YGa3Al2 in P-3m1, #164, (10-10) facet, 7.8 Å thick by HSE06 => work function 4.31 eV
Zr2ZnIn in I4/mmm, #139, (100) facet, 6.5 Å thick by LDA => work function 3.99 eV